Simulation summary

[DFT (PBE)] ZnBeO2 (I-42d), (110) face, slab thickness = 7.6 Å: EA = 3.64 eV
[DFT (PBEsol)] ordered Ga0.5Al1.5S3 (Cm), (010) face, slab thickness = 3.6 Å: EA = 3.98 eV
[DFT (PBEsol)] CuPt-ordered InGaP2 (R3m), (11-20) surface, 4.0 Å film: EA = 3.73 eV
[r2SCAN+rVV10] Ga6Te3Se2S, two-dimensional structure (remark: doubtful): EA = 3.72 eV
[DFT (PBE)] NiAs-type magnesium telluride, (10-10) face, slab thickness = 18.3 Å: EA = 4.50 eV
[DFT (PBE)] ordered NaTa0.5Nb0.5O3 (R-3), (11-20) face, slab thickness = 8.3 Å: EA = 3.90 eV
[DFT (PBE)] BaAlSiH (P3m1), (11-20) surface, 8.6 Å film: EA = 3.31 eV
[DFT (PBEsol)] SnGeSi (Imm2), (100) surface, 4.1 Å film, hydrogen-capped: EA = 3.56 eV
[DFT (PBE)] dicesium trisulfide (Cmc2_1), (100) face, slab thickness = 3.9 Å: EA = 2.72 eV
[r2SCAN meta-GGA] ordered CdSe0.5Te0.5 (P4/nmm), (100) face, slab thickness = 4.2 Å: EA = 3.99 eV
[r2SCAN meta-GGA] Zn3SO2 (Cmc2_1), (110) face, slab thickness = 5.1 Å: EA = 4.05 eV
[r2SCAN+rVV10] 4H-cadmium diiodide, two-dimensional structure, 3-layer-thick film: EA = 3.92 eV
[DFT (PBEsol)] ZnNiAs2Te2 (Pmn2_1), (110) face, slab thickness = 8.2 Å: EA = 4.91 eV
[SCAN] layered hexagonal AlN (P63/mmc), (0001) surface, 18.8 Å film: EA = 1.65 eV; vs experiment: AlN (phase not stated): electron affinity 1.9 eV (clean surface, approximate)
[DFT-LDA] AgYF4 (R-3m), (11-20) face, slab thickness = 6.0 Å: EA = 4.44 eV
[PBEsol+D3(BJ)] hexagonal GaInO3, (10-10) face, slab thickness = 8.6 Å: EA = 5.11 eV
[LAK] ordered GaTe0.5Se0.5, two-dimensional structure, +0.5% in-plane biaxial strain (remark: doubtful): EA = 4.07 eV
[DFT (PBEsol)] stannous sulfide (Pnma), (110) face, slab thickness = 9.4 Å: EA = 4.36 eV; vs experiment: SnS (Pnma): electron affinity 3.65 eV (single crystal, 300 K, XPS and IPES)
[revPBE] zirconium(IV) oxide, (100) slab, ≈10 Å thick, O → S substitution at the outermost O sites: EA = 4.98 eV
[PBE+D4] In3P2As (I-4m2), (100) face, slab thickness = 6.3 Å: EA = 4.64 eV
[PBE+D3] rhombohedral bismuth(III) iodide, two-dimensional structure, 2-layer-thick film: EA = 3.93 eV
[HSE06@PBE] LiBaBi (P-62m), (10-10) surface, 21.8 Å film: EA = 1.97 eV
[r2SCAN+rVV10] rhombohedral dibismuth triselenide (R-3m), two-dimensional structure, 3-layer-thick film: EA = 5.11 eV
[DFT (PBEsol)] ordered Ge0.5Si0.5O2 (C222_1), (110) face, slab thickness = 15.0 Å: EA = 4.34 eV
[DFT-LDA] ordered Na2Zn0.5Cd0.5S2 (I222), (001) face, slab thickness = 21.8 Å: EA = 3.10 eV
[HSE06@PBE] WSSe, neutral S-on-W antisite in a sheet, cell size N_atoms = 36 (remark: doubtful): EA = 4.08 eV
[DFT (PBEsol)] InSc2YN4 (I-4m2), (100) face, slab thickness = 11.6 Å: EA = 2.79 eV
[DFT (PBE)] ordered Sn0.5Ge0.5O2 (Cmmm), (100) face, slab thickness = 12.9 Å: EA = 7.12 eV
[DFT (PBE)] ordered Sb2Se1.5Te1.5, two-dimensional structure (remark: doubtful): EA = 4.05 eV
[DFT-LDA] alpha-cristobalite-like CO2 (P41212), (100) surface, 4.0 Å film: EA = 3.68 eV
[r2SCAN meta-GGA] zinc blende Sn0.5Ge0.5, (110) face, slab thickness 4.3 Å, H-passivated: EA = 3.23 eV
[DFT (PBEsol)] wurtzite gallium(III) antimonide, (11-20) face, slab thickness = 10.8 Å: EA = 3.89 eV; vs experiment: GaSb (zinc blende, F-43m): electron affinity 4.06 eV